DFT results

| Compound | Space group | System | Method | Remark | Result |
|---|---|---|---|---|---|
| zinc selenide (ZnSe) | - | Zn-site Pb, in its lowest form at each charge | r²SCAN | not checked against measurements | (+/0) thermodynamic transition level above the valence band edge 0.56 eV; rate of change with pressure of ET − EV for the (+1/0) level 9 meV/GPa; shift per unit pressure of the (+1/0) trap depth measured from the conduction band edge, EC − ET 57 meV/GPa |
| monoclinic ZrO2 | P21/c | F on O's site next to Sr on Zr's site, charge 0, spin 1/2, on the O site with 3 Zr at a mean 2.09 Å, about C1 symmetry, nucleus: Zr with 7 O at 2.04 to 2.31 Å, 3.94 Å from the atom with the most spin | r²SCAN on HSE06 geometries | this charge is never the stable one; the sign means little, as η is near 1 | e²qQ/h (⁹¹Zr) -22.1 MHz |